A surface Hf atom (bonded to 6 O and H, and to C of the adsorbate; 1.8 Å below the adsorbate-free surface's top heavy atom) beside intact adsorbed BMe3 on OH-terminated m-HfO2(-111) (terminal OH: 2.3 nm⁻², bridging OH: 2.3 nm⁻²) (θ = 0.76 nm⁻²) was studied in PBEsol ΔSCF on r2SCAN+rVV10 geometries (remark: its lab check passed, but had no case like this; less sure for a transition metal in a compound), where its ΔEB(Hf 4f7/2) relative to the substrate line equals 0.16 eV.